First-principles data

LDA run on BaSrLiReO6 [F-43m] (remark: doubtful: the cell and its end members may not have kept one structure) finished: energy of mixing from Ba2LiReO6 and Sr2LiReO6 in the Fm-3m structure = 9.758 meV/atom